Simulation summary

An ordered monolayer of the carboxylic acid C9H18O2 (R-COOH → RCOO* + ½ H2, R = octyl) on Mo(110) (clean surface) was studied in BEEF-vdW on rev-vdW-DF2 geometries (remark: this kind of calculation missed its lab check; at one density or more, a carboxylate has bent over, and binds through its carbon too), where its grafting density σ with minimum energy per molecule (σ = 3.58, 4.09 or 4.77) equals 3.58 molecules/nm².
An ordered monolayer of the phosphonic acid C12H11O3P (R-PO(OH)2 → RPO3H* + ½ H2, R = biphenyl-4-yl) on Cu(111) (clean surface) was studied in rev-vdW-DF2 (remark: this kind of calculation missed its lab check), where its grafting density σ with minimum energy per molecule (σ = 3.64, 4.55 or 5.21) equals 3.64 molecules/nm².
An ordered monolayer of the carboxylic acid C7H6O2 (R-COOH → RCOO* + H*, R = phenyl, H* on a surface anion) on clean (001) surface of monoclinic WO3 was studied in BEEF-vdW on rev-vdW-DF2 geometries (remark: this kind of calculation missed its lab check; at one density or more, protons moved, so the layer isn't quite the equation's product), where its preferred areal density based on per-molecule energy (1.84 versus 3.69) equals 3.69 molecules/nm².
An ordered monolayer of the thiol C7H8S (R-SH → RS* + ½ H2, R = benzyl) on Ru(0001) (clean surface) was studied in r2SCAN+rVV10 on rev-vdW-DF2 geometries (remark: this kind of calculation missed its lab check), where its grafting density σ with minimum energy per molecule (σ = 3.17, 3.97 or 4.54) equals 3.17 molecules/nm².
Within rev-vdW-DF2, an ordered monolayer of the carboxylic acid C3H6O2 (R-COOH → RCOO* + H*, R = ethyl, H* on a surface anion) on clean (001) surface of monoclinic HfO2 (remark: this kind of calculation missed its lab check; at one density or more, includes a rearrangement of the surface) is found to have a preferred areal density based on per-molecule energy (2.53 versus 3.79) of 2.53 molecules/nm².
Within BEEF-vdW on rev-vdW-DF2 geometries, an ordered monolayer of the amine C6H7N (R-NH2 → RNH2*, R = phenyl) on bare α-Al2O3(0001) (remark: this kind of calculation missed its lab check) is found to have a grafting density σ with minimum energy per molecule (σ = 2.56, 3.41 or 5.11) of 3.41 molecules/nm².
An ordered monolayer of the thiol C8H18S (R-SH → RS* + H*, R = octyl, H* on a surface anion) on bare monoclinic ZrO2(-111) was studied in BEEF-vdW on rev-vdW-DF2 geometries (remark: this kind of calculation missed its lab check; at one density or more, protons moved, so the layer isn't quite the equation's product), where its preferred areal density based on per-molecule energy (2.25 versus 4.51) equals 2.25 molecules/nm².
An ordered monolayer of the phosphonic acid C2H7O3P (R-PO(OH)2 → RPO3H* + H*, R = ethyl, H* on a surface anion) on adsorbate-free anatase TiO2(101) was studied in rev-vdW-DF2 (remark: this kind of calculation missed its lab check; at one density or more, protons moved, so the layer isn't quite the equation's product), where its grafting density σ with minimum energy per molecule (σ = 2.58, 3.45 or 5.17) equals 2.58 molecules/nm².
An ordered monolayer of the sulfonic acid C18H38O3S (R-SO3H → RSO3* + ½ H2, R = octadecyl) on bare Co(0001) was studied in r2SCAN+rVV10 on rev-vdW-DF2 geometries (remark: this kind of calculation missed its lab check), where its grafting density σ with minimum energy per molecule (σ = 3.17, 3.81 or 4.76) equals 4.76 molecules/nm².